Q: What does r²SCAN give for RuV2 [I4/mmm]?
A: The density is 8.52 g/cm³, the cohesive energy is 5.59 eV/atom and the states at Fermi level is 0.67 per eV per atom.

Q: What does r²SCAN give for ScNi3Na4O8 [C2/m]?
A: The density is 4.49 g/cm³, the energy above competing phases is 45 meV/atom, the cohesive energy is 4.60 eV/atom and the states at Fermi level is 0.06 per eV per atom.

Task: estimate the r²SCAN+U result for MnBaF3 [Pm-3m].
Answer: density 4.80 g/cm³, energy above competing phases 591 meV/atom and states at Fermi level 0.58 per eV per atom

Q: What does r²SCAN give for Pt4La3Ge4 [Imm2]?
A: The density is 10.33 g/cm³, the energy above competing phases is 106 meV/atom, the cohesive energy is 5.58 eV/atom and the states at Fermi level is 0.66 per eV per atom.

Task: estimate the PBE result for cubic caesium calcium bromide.
Answer: density 3.57 g/cm³, energy above competing phases -6 meV/atom and cohesive energy 3.35 eV/atom
When CsCaBr3 (Pm-3m) is measured, the density is 3.72 g/cm³ (Eu2+-doped).

Q: What does r²SCAN give for K2NaSbS3 [Cc]?
A: The density is 2.70 g/cm³, the energy above competing phases is 25 meV/atom and the cohesive energy is 3.13 eV/atom.

Task: estimate the r²SCAN result for monoclinic magnesium tungsten oxide.
Answer: density 6.89 g/cm³, energy above competing phases -99 meV/atom and cohesive energy 6.16 eV/atom
In the lab, MgWO4 (P2/c) shows a density of 6.89 g/cm³.

Task: estimate the r²SCAN result for CaCdC2O6 [R32].
Answer: density 3.75 g/cm³, energy above competing phases 26 meV/atom and cohesive energy 5.49 eV/atom

Task: estimate the r²SCAN+rVV10 result for PuO2(OH)2 [Pc].
Answer: density 6.15 g/cm³, energy above competing phases 63 meV/atom and cohesive energy 4.78 eV/atom

Task: estimate the r²SCAN result for Be5K2H12 [P1].
Answer: density 1.15 g/cm³, energy above competing phases 0 meV/atom and cohesive energy 2.76 eV/atom

Task: estimate the r²SCAN+rVV10 result for HgB2O4 [P21/c].
Answer: density 5.69 g/cm³, energy above competing phases 44 meV/atom and cohesive energy 5.49 eV/atom

Q: What does r²SCAN+rVV10 give for BeCN2 [I-4m2]?
A: The density is 2.17 g/cm³, the energy above competing phases is -33 meV/atom and the cohesive energy is 5.87 eV/atom.